Simulation summary

Task: estimate the DFT (r2SCAN) result for the iridium bismuth oxide Ir2BiO6 (P-31m) (remark: not the ground state).
Answer: density of states within about 0.2 eV of the Fermi level 0.327 states/eV per atom, spin polarisation near the Fermi level -44.48 % and largest spin moment on one atom 0.588 μB

Q: What does DFT (PBEsol) give for the Rh-Pt compound RhPt3 (I4/mmm)?
A: The density of states within about 0.2 eV of the Fermi level is 1.825 states/eV per atom and the mean Fermi velocity is 3.622 10⁵ m/s.

Task: estimate the hybrid DFT (HSE06) result for RhNi3Al4 (P4/mmm).
Answer: density of states within about 0.2 eV of the Fermi level 0.232 states/eV per atom

Q: What does DFT (PBEsol) give for the (11-20) face of yttrium manganese silicide YMn2Si (R3m) (t_film = 7.7 Å) (remark: doubtful)?
A: The density of states within about 0.2 eV of the Fermi level is 0.861 states/eV per atom, the spin polarisation near the Fermi level is 3.46 % and the largest spin moment on one atom is 2.020 μB.

Q: What does DFT (PBEsol) give for the zirconium palladium selenide Zr6PdSe2 (P-62m)?
A: The density of states within about 0.2 eV of the Fermi level is 0.570 states/eV per atom, the shear modulus (Hill average) is 60.30 GPa, the Young's modulus (Hill average) is 156.9 GPa, the elastic constant C11 is 211.0 GPa, the elastic constant C12 is 90.40 GPa and the elastic constant C13 is 97.24 GPa.

Q: What does hybrid DFT (HSE06) give for the (010) face of Cu-In-Ga compound CuInGa3 (P2_1/m) (t_film = 7.8 Å)?
A: The density of states within about 0.2 eV of the Fermi level is 0.317 states/eV per atom.

Q: What does optB86b-vdW give for the (110) face of Mg-Ru-Ni-Al compound MgRuNiAl (F-43m) (t_film = 12.6 Å) (remark: doubtful)?
A: The density of states within about 0.2 eV of the Fermi level is 0.660 states/eV per atom.

Q: What does DFT (LDA) give for the (0001) face of Rh-Pd compound RhPd (P-3m1) (t_film = 8.9 Å)?
A: The density of states within about 0.2 eV of the Fermi level is 1.757 states/eV per atom.

Task: estimate the vdW-DF-cx result for Ta2MoGe2Si4 (C2).
Answer: density of states within about 0.2 eV of the Fermi level 0.322 states/eV per atom

Q: What does DFT (r2SCAN) give for the (010) face of calcium gold germanide Ca2AuGe2 (C2/m) (t_film = 8.9 Å)?
A: The density of states within about 0.2 eV of the Fermi level is 0.361 states/eV per atom.

Task: estimate the DFT (r2SCAN) result for the Ta-W-Mo compound Ta4WMo (P4/mmm).
Answer: density of states within about 0.2 eV of the Fermi level 0.930 states/eV per atom

Task: estimate the DFT (PBEsol) result for the (11-20) face of platinum nickel silicide PtNi2Si3 (R3m) (t_film = 7.4 Å).
Answer: density of states within about 0.2 eV of the Fermi level 0.398 states/eV per atom